First-principles data

formula  system  theory  remark  result
clean (100) surface of TiN  tricarbonyl(trimethylenemethane)ruthenium adsorbed on a full inhibitor layer of benzoic acid (bound by PhCOOH → C7H5O2* + ½ H2; 5.6 per nm²), less one molecule per cell,, supercell area of 1.78 nm²  optB88-vdW//r2SCAN+rVV10  not checked against measurements  non-dissociative adsorption energy (negative if bound) -0.52 eV
bare Mo(110)  reaction MoCl5 → MoCl4* + Cl* at a full inhibitor layer of benzenethiol (bound by PhSH → C6H5S* + ½ H2; 2.0 per nm²), less one molecule per cell,, 1.54 nm² cell, gas at 10 Pa  transition-state theory on rev-vdW-DF2//r2SCAN+rVV10  not checked against measurements; its electronic state is in doubt; with estimated vibrations  decadic logarithm of the rate coefficient in s⁻¹ for reaction out of the adsorbed state at 400 °C 12.0